{"formula": "Co3MnNi3Pt3W2", "sg": "No. 2", "xc": "DFT (PBEsol)", "remark": "doubtful: it relaxed to a cell whose proportions differ from the given one's by over 8%", "formation energy [eV per atom]": -0.15}